Simulation summary

At the DFT-HSE06 level, hydrogen interstitial close to the amorphous SiO<sub>2</sub>/amorphous InGaZnO<sub>4</sub> interface (3.5 Å inside a-InGaZnO<sub>4</sub> from interface 1, coordinated by 1 O (q = +1) or 1 Ga (q = -1)) (remark: one site in one model; its depth differs with its charge) shows a total spin magnetization in charge state -1 of 0.00 μ_B, a shortest interatomic distance from the H atom to a bonded neighbour, Ga, charge state -1 of 1.615 Å and an intrinsic atomic orbital charge, H atom, q = -1 of -0.21 e.
At the ωB97X-D3(BJ) level, gaseous Ni(MeCp)F (name: fluoro(methylcyclopentadienyl)nickel) shows a distance from the Ni centre to the nearest ligand C atom of 2.149 Å, a max. central atom-ligand distance d(Ni-C) of 2.165 Å, an internuclear separation R(Ni–F) of 1.766 Å and a F-Ni-MeCp angle of 174 degrees.
At the r²SCAN on r²SCAN+rVV10 geometries level, a C atom (bonded to 2 H and C, and to Ga of the surface) of intact adsorbed (3-dimethylaminopropyl)dimethylindium on bare amorphous InGaZnO4 (coverage 0.86 per nm²) (remark: one small patch, and a learned potential made the glass; partly dissociated, with a bond stretched by over 18%; at best metastable, as a reacted form is lower) shows a ground-state Bader charge of C of -0.31 e, a C Bader charge (core-hole state, incl. hole charge) of -1.16 e and an adsorbate Bader electron gain in the core-hole state (overstates charge transfer) of 0.33.
At the HSE06 on r²SCAN+rVV10 geometries level, an isolated slab with 6 metal-atom layers built from bulk non-polar Pbcn HfO<sub>2</sub> in the (100) orientation (orientation referred to a 4.9 Å × 5.7 Å × 5.2 Å cell, in-plane strain ε<sub>xx</sub> = ε<sub>yy</sub> = -1.5%, uncovered faces) (remark: not checked against measurements) shows a γ<sub>surf</sub> (mean of both faces, relative to the equally strained crystal) of 2.08 J/m^2, an energy above the unstrained bulk P21/c phase of 703.1 meV per cation, a ΔE<sub>bulk</sub> of the parent crystal at the same strain vs. the strain-free m-phase (P21/c) of 79.8 meV per cation and an absolute difference in E<sub>vac</sub> between the top and bottom surfaces of 0.00 eV.
At the r²SCAN-D4//ωB97X-D3(BJ) level, the Re–Cl bond in gas-phase ReCl (remark: not checked against measurements; includes a large, rough spin-orbit shift; a ground state's spin is unsure) shows a BDE(0 K) of 3.64 eV.
According to scalar-relativistic r²SCAN, a two-atom system of uncharged Ar and Nb in free space (minimum-energy electronic state among those found) has an energy of the HOMO with the atoms 1.2 Å apart of -3.98 eV, an energy of the HOMO with the atoms 1.3 Å apart of -3.76 eV, an energy of the HOMO with the atoms 1.4 Å apart of -3.52 eV, an energy of the HOMO with the atoms 1.5 Å apart of -3.39 eV, an energy of the HOMO with the atoms 1.6 Å apart of -3.30 eV and an energy of the HOMO with the atoms 1.8 Å apart of -3.27 eV.
According to r²SCAN ΔSCF on HSE06 geometries, an O atom (bonded to 3 Al at 1.76 to 1.83 Å; 2.4 Å from the defect's centre; 3.8 Å into the amorphous Al2O3 from the interface) at an O vacancy (charge +2; 3.1 Å into the amorphous Al2O3 from the interface) in a stack of amorphous ZrO2 on amorphous Al2O3 (remark: atoms' shifts narrowly missed their lab check; one small model of the interface; includes a wider rearrangement of the stack; atoms move off their sites; the defect has rebonded away from its first site) has an O 1s CLS vs. the same atom with the defect absent of 0.91 eV.
At the DD-PBE0 on r²SCAN+rVV10 geometries level, rutile-phase TiO<sub>2</sub> containing 2 Nd in place of Ti and 1 vacant O site per 8 formula units (relaxed to zero stress, lowest-energy configuration sampled, SG P1) (remark: not checked against measurements; the rutile cell is partly reconstructed; 4f levels left out) shows a theoretical E<sub>g</sub> of 4.48 eV.